Q: What does transition-state theory on optB88-vdW//r2SCAN+rVV10 give for the reaction MoCl5 → MoCl4* + Cl* at a full inhibitor layer of aniline (bound by aniline + OH* → C6H6N* + H2O; 3.8 per nm²), less one molecule per cell, on amorphous-like RuO₂ layer on Ru(0001) with 3.8 surface OH per nm² (modelling Ru's native oxide) (1.57 nm² periodic slab, gas held at 10 Pa) (remark: not checked against measurements; from a constrained structure, not a true saddle; its electronic state is in doubt; one patch of a glass that a learned potential made; with estimated vibrations)?
A: The log10 of the reverse rate constant in s⁻¹ at 400 °C is 8.4 and the log10 of the gross forward rate per site in s⁻¹ at 400 °C, not corrected for the reverse reaction is 4.1.

Task: estimate the transition-state theory on r2SCAN+rVV10 result for the reaction C2H5O* → C2H5* + O* at a full inhibitor layer of ethanol (bound by EtOH → C2H5O* + ½ H2; 6.7 per nm²) on bare W(110) (1.48 nm² cell) (remark: this method missed its lab check on layers' densities and losses; a lower path may exist; the products may lie far above their lowest places; with estimated vibrations).
Answer: log10 of the reverse rate constant in s⁻¹ at 250 °C -7.9

Task: estimate the transition-state theory on rev-vdW-DF2//r2SCAN+rVV10 result for the reaction Cl* + Hf(NEtMe)4 → NEtMe* + HfCl(NEtMe)3 (Hf(NEtMe)4 = tetrakis(ethylmethylamido)hafnium) on Si(100)-(2×1), with one Cl on each dimer atom (1.18 nm² cell, gas at 10 Pa) (remark: this method missed its lab check on sticking probabilities; a lower path may exist).
Answer: log10 of the reverse rate constant in s⁻¹ at 250 °C 11.7 and log10 of the reactive sticking coefficient at 250 °C -16.2

Q: What does transition-state theory on r2SCAN+rVV10 give for the reaction C5H14NSi* → CH2* + C4H12NSi* at a full inhibitor layer of (dimethylamino)trimethylsilane (bound by SiMe3(NMe2) → SiC5H14N* + ½ H2; 2.0 per nm²) on bare Rh(111) slab (0.99 nm² supercell) (remark: this method missed its lab check on layers' densities and losses; r2SCAN+rVV10's magnetism here may be an artefact; the products may lie far above their lowest places; with estimated vibrations)?
A: The log10 of the reverse rate constant in s⁻¹ at 250 °C is 6.5.

Task: estimate the transition-state theory on optB88-vdW//r2SCAN+rVV10 result for the reaction Hf(NMe2)4 → HfC8H24N4(H)* (in which the surface's O-H bond parts, with what it took from the surface in brackets; Hf(NMe2)4 = tetrakis(dimethylamido)hafnium) at a full inhibitor layer of butyl(dimethylamino)dimethylsilane (bound by SiMe2(nBu)(NMe2) + H* → SiC6H15* + C2H7N; 2.5 per nm²) on amorphous HfO₂ with 6.7×10¹⁴ OH/cm² (1.19 nm² periodic slab, gas held at 10 Pa) (remark: not checked against measurements; a product has no bond to the surface, and might desorb; one patch of a glass that a learned potential made; with estimated vibrations).
Answer: log10 of the reverse rate constant in s⁻¹ at 250 °C 9.2

Task: estimate the transition-state theory on rev-vdW-DF2//r2SCAN+rVV10 result for the reaction Hf(NMe2)4 → C8H23HfN4* + H* (by C-H scission; Hf(NMe2)4 = tetrakis(dimethylamido)hafnium) at a full inhibitor layer of acetic acid (bound by AcOH → C2H3O2* + ½ H2; 7.2 per nm²), less one molecule per cell, on bare Pt(111) slab (1.67 nm² periodic slab, gas held at 10 Pa) (remark: not checked against measurements; a product has no bond to the surface, and might desorb; from a constrained structure, not a true saddle; with estimated vibrations).
Answer: log10 of the reverse rate constant in s⁻¹ at 250 °C 10.5

Q: What does transition-state theory on r2SCAN+rVV10 give for the reaction [C2H5O]* + MoO2Cl2 → Cl* + [C2H5O]MoO2Cl at a full inhibitor layer of ethanol (bound by EtOH + OH* → C2H5O* + H2O; 3.4 per nm²), less one molecule per cell, on amorphous MoO₃ surface bearing 4.1 OH groups per square nanometer, a model of the native oxide on Mo metal (1.46 nm² periodic slab, gas held at 10 Pa) (remark: not checked against measurements; from a constrained structure, not a true saddle; in the adsorbed product the ligand only bridges to the surface; one patch of a glass that a learned potential made; the constraint may raise the top; the products lie above the transition state; with estimated vibrations)?
A: The log10 of the reverse rate constant in s⁻¹ at 400 °C is 10.9.

Task: estimate the transition-state theory on rev-vdW-DF2//r2SCAN+rVV10 result for the reaction Ru(EtCp)(NC4H4) → C11H12NRu* + H* (by C-H scission; Ru(EtCp)(NC4H4) = (ethylcyclopentadienyl)(pyrrolyl)ruthenium) on bare Co(0001) slab (0.84 nm² periodic slab, gas held at 10 Pa) (remark: this method missed its lab check on sticking probabilities; a higher saddle may lie on the way; crowded by its periodic images).
Answer: log10 of the reverse rate constant in s⁻¹ at 250 °C 9.1